Simulation summary

a mean-field microkinetic model on r2SCAN+rVV10//rev-vdW-DF2 (worse than guessing on published processes) run on thermal ALD of Ru on Ru(0001) from Ru(EtCp)2, then H2O, doses: 10 Pa for 2 s then 100 Pa for 10 s, with 5 s purges (remark: this model missed its lab check; the model has no sink for the precursor's carbon, so any that stays limits growth; self-limited growth) finished: net number of Ru atoms deposited per unit area per cycle at 400 °C = 1.4 atoms/nm²